## tetragonal (P42/nmc) ZrO2 with Sr on 6.25% of the cation sites and compensating vacancies on 3.12% of the O sites, clamped to the polar phase's (111) plane at -2% biaxial strain, in its own lowest orientation, one quasi-random Zr30Sr2O62 cell
HSE06 on r2SCAN+rVV10 geometries results
remark: not checked against measurements; the tetragonal cell is distorted, and is tetragonal only on average
calculated band gap (counting any defect levels): 5.59 eV

## gaseous SiMe(OMe)⁺, doublet, cation of: methoxo(methyl)silicon
ωB97X-D3(BJ) results
zero-point energy: 2.148 eV

## exchange reaction TaBr5(g) + AlH3(g) → TaHBr4(g) + AlH2Br(g)
transition-state theory with Eckart tunneling on PBE0-D3(BJ)//ωB97X-D3(BJ) results
remark: not checked against measurements; in ωB97M-V at 300 °C it's limited by collisions, so only an upper bound; overstated, as the saddle lies below the reactants
log10 of the rate constant in cm³ molecule⁻¹ s⁻¹ (100 °C, high-pressure limit): -9.4
log10 of the rate constant in cm³ molecule⁻¹ s⁻¹ (200 °C, high-pressure limit): -9.3
log10 of the rate constant in cm³ molecule⁻¹ s⁻¹ (300 °C, high-pressure limit): -9.3
log10 of the rate constant in cm³ molecule⁻¹ s⁻¹ (400 °C, high-pressure limit): -9.3

## clean ruthenium (0001) surface, reaction Ta(NtBu)(NMe2)3 → Ta(NMe2)3* + NtBu* (Ta(NtBu)(NMe2)3 = (tert-butylimido)tris(dimethylamido)tantalum), 1.01 nm² cell
r2SCAN+rVV10 results
remark: crowded by its periodic images
Bader charge of the reacting Ru atom at the transition state: 0.17 e
Bader charge of the reacting Ta atom at the transition state: 1.97 e
Bader charge of the reacting N atom at the transition state: -1.11 e

## a shorted capacitor of polar (Pca21) Hf0.5Zr0.5O2 (001) between Mo(110) electrodes, 8 cation planes thick, ordered alloy, bcc Mo strained to fit the film, abrupt single-domain model, polarization counted from cubic fluorite, with 1/6 O removed for each outermost cation at its top interface, polarized away from the top interface
LDA on r2SCAN+rVV10 geometries results
remark: not checked against measurements
out-of-plane electric field in the film (negative if it opposes the polarization): -1.4 MV/cm

## isolated Co adatom on clean β-Mo2N(001)
RPBE results
remark: the same calculation in r2SCAN+rVV10 missed its lab check on barriers
hopping diffusion barrier in the easiest direction: 0.794 eV

## alpha-quartz SiO2 in P3221, Bi on Si's site, charge +1, atom: Si with 4 O at 1.60 to 1.67 Å, 3.3 Å from the defect
r2SCAN ΔSCF results
remark: such values missed their lab check; the frozen core may make Si's shifts 10 to 20% too large
core-level Si 2p binding-energy shift (relative to the perfect crystal): 0.86 eV
initial-state part of the Si 2p shift (relative to the perfect crystal): 1.06 eV
final-state (screening) part of the Si 2p shift (relative to the perfect crystal): -0.20 eV

## amorphous Ta2O5 surface bearing 4.7 OH groups per nm², HfCl4 adsorbed on a full inhibitor layer of (dimethylamino)trimethylsilane (bound by SiMe3(NMe2) + H* → SiC3H9* + C2H7N; 3.9 per nm²), 1.27 nm² cell
optB88-vdW//r2SCAN+rVV10 results
remark: not checked against measurements; one patch of a glass that a learned potential made; the slab has a lower form
molecular adsorption energy (negative if bound): -0.60 eV